Simulation summary

Within DFT (r2SCAN), an O atom (bonded to 1 In, 1 Ga and 2 Zn; 3.39 Å from the defect) at an O vacancy holding two H (charge +2; as one H on metal and a hydroxyl; the missing O was bonded to 1 In and 2 Ga; nearest metals Ga at 1.9 Å, Ga at 2.1 Å, In at 2.3 Å, Zn at 2.9 Å and Zn at 3.1 Å) in InGaZnO4 in the amorphous phase (remark: such values missed their lab check; a learned potential made the glass; includes a lasting rearrangement of the glass) is found to have a ¹⁷O C_Q of -1.84 MHz and an EFG asymmetry parameter η of 0.31.